Calculated properties

an O vacancy near the interface of amorphous Al2O3 on bixbyite In2O3(001) (0.0 Å into the amorphous Al2O3 from interface 2) was studied in HISS (remark: one site in one model; one charge is only metastable; a nearby site is lower; a lower state of another sort isn't counted; includes a wider rearrangement of the stack; a lower structure may be missing; the same calculation in HSE06 missed its lab check), where its +2/+1 ionization level above the VBM of bixbyite In2O3 equals 3.67 eV.